Simulation summary

r2SCAN shifted to the HSE06 gap predicts that ThV4O12 [I41/acd] has an onset of direct absorption at 1 per μm of 4.26 eV, a calculated onset above band gap of 0.01 eV, an onset of direct absorption at 10 per μm of 4.46 eV, a direct absorption at 589 nm of 0.00 per μm and an efficiency of an ideal solar cell 0.5 μm thick by direct absorption of 0.0 %. r2SCAN+rVV10 shifted to the HSE06 gap gives C5H3Ag2N2O5V [P-1, triclinic] an onset of direct absorption at 1 per μm of 3.10 eV, a calculated onset above band gap of 0.16 eV, an onset of direct absorption at 10 per μm of 3.48 eV, a direct absorption at 589 nm of 0.00 per μm and an efficiency of an ideal solar cell 0.5 μm thick by direct absorption of 3.8 %.